When ZrSn2 (Cmcm) is calculated with SOGGA, the DOS within ~0.2 eV of E_F is 0.355 states/eV per atom.
We ran PBEsol on MgYScPt2 (I-4m2) (remark: without LO-TO splitting) and found that its highest Γ-point phonon frequency is 347 cm^-1.
We ran HSE06 on RhPd3Zn4 (P4/mmm) (remark: without LO-TO splitting) and found that its highest Γ-point phonon frequency is 229 cm^-1.
We ran r2SCAN on K2Li2PtO4 (C2/m) (remark: without LO-TO splitting) and found that its highest Γ-point phonon frequency is 714 cm^-1.
When L12 Au3Cu ([110], [001] shear strain component = +2.4%) is calculated with WC, the energy relative to the unstrained structure is 1.074 meV per atom and the tangential stress is 1.041 GPa.
When Mg4ZrAg (P4/mmm) is calculated with PBEsol, the (ρλ)_ab is 11.09 10⁻¹⁶ Ω m², the c-axis resistivity–mean free path product is 39.95 10⁻¹⁶ Ω m², the Poisson's ratio (Voigt–Reuss–Hill average) is 0.246, the longitudinal wave velocity of the polycrystalline aggregate is 5.034 km/s, the v_t (polycrystal) is 2.921 km/s and the Debye temperature (elastic) is 353.4 K.
We ran r2SCAN on MgCd5ZnTe7 (R3m) and found that its computed smallest direct gap is 1.272 eV.
When ZrIrCuZn (I-4m2) (in the unit cell of ZrIrPtZn) is calculated with BEEF-vdW, the DOS within ~0.2 eV of E_F is 0.637 states/eV per atom and the mean Fermi speed is 2.975 10⁵ m/s.
When W4ZnGeC2 (P-6m2) is calculated with PBEsol, the bulk modulus B is 235 GPa.
When BaZn2O3 (Immm) is calculated with PBEsol, the static dielectric constant ε_0 is 26.8.
We ran PET-OMat-S+D3(BJ) (machine-learned potential) on HfS3 (P21/m) and found that its lowest optical phonon frequency at Γ (imaginary shown as negative) is 66.32 cm^-1.
When TaCuAg (P4/nmm) is calculated with PBEsol, the theoretical density is 12.74 g/cc, the mean nearest-neighbour (NN) spacing is 2.709 Å, the lattice constant a is 2.779 Å, the cell length c is 11.90 Å and the average nearest-neighbor distance at the 12-coordinate Cu site is 2.737 Å.
We ran LDA on TiMo3Si2C6 (P3m1) ([0001] axis strained uniaxially by -0.75%) and found that its DOS within ~0.4 eV of E_F is 0.439 states/eV per atom.
We ran r2SCAN on TaTi2SiC4 (P3m1) ([0001] axis strained uniaxially by -2.4%) and found that its average lateral strain is 0.769 %.
When Ti2Pt2Ni2InAl (P-4m2) (pressurized to 6 GPa) is calculated with r2SCAN, the cell volume per atom is 14.2 Å3/atom.
We ran B3PW91 on InAlPSb (Pmm2) and found that its computed VBM–CBM gap is 1.25 eV.
We ran r2SCAN+SOC on NbMo7 (Im-3m) and found that its cell volume per atom is 15.9 Å3/atom.
When CuMn2InTe4 (I-42m) is calculated with HSE06, the cell volume per atom is 31.5 Å3/atom.
When Na4CaSb2 (R-3m) is calculated with PBEsol, the electron effective mass is 0.09 m_0.
When Pb2Cd2S3Se (R-3m) is calculated with r2SCAN, the formation energy per atom is -0.69 eV/atom.
When CuIn2SnBi (P3m1) is calculated with r2SCAN (remark: without LO-TO splitting), the highest Γ-point phonon frequency is 161 cm^-1.
When CdBe2S2Se (Imm2) ([100] axis strained uniaxially by +0.8%) is calculated with WC, the computed smallest direct gap is 1.728 eV.
When InAl2N3 (I-4m2) (+1.5% uniaxial strain along [110]) is calculated with r2SCAN (remark: without LO-TO splitting), the highest Γ-point phonon frequency is 731 cm^-1.
When ZrV2C (P63/mmc) is calculated with r2SCAN, the cell volume per atom is 13.8 Å3/atom.
When Mn2Fe4Al3In3 (I4/mmm) is calculated with r2SCAN (remark: doubtful: two programs disagree under PBEsol), the lattice constant a is 3.934 Å, the cell length c is 23.52 Å and the mean nearest-neighbour (NN) spacing is 2.758 Å.
We ran HSE03 on Zr2AuAg (Cmmm) and found that its cell volume per atom is 19.6 Å3/atom.
When Zr6PtPd (Pm-3) is calculated with PBEsol, the DOS within ~0.2 eV of E_F is 1.180 states/eV per atom, the Hill-averaged shear modulus G_H is 29.92 GPa, the Hill Young's modulus E_H is 83.57 GPa, the second-order elastic constant C11 is 216.1 GPa, the second-order elastic constant C12 is 93.72 GPa and the second-order elastic constant C44 is 17.71 GPa.
We ran WC on CaWSeO3 (P1) (remark: doubtful: it includes the strain energy of another functional's geometry) and found that its E_mix (ref. CaWO4 and CaWSe4, both I41/a) is 103.3 meV per atom.
We ran EAM (force field) on α-Co (P63/mmc) (remark: without LO-TO splitting) and found that its highest Γ-point phonon frequency is 320 cm^-1.
We ran RPA@r2SCAN on BaLaCoS4 (I4mm) and found that its formation energy per atom is -1.67 eV/atom.
When HfTiSn (I4mm) is calculated with OFR2, the formation energy per atom is -0.32 eV/atom.
When TiCu2Zn (Fm-3m) is calculated with rev-vdW-DF2 (remark: doubtful: it includes the strain energy of another functional's geometry), the formation energy per atom is -0.19 eV/atom.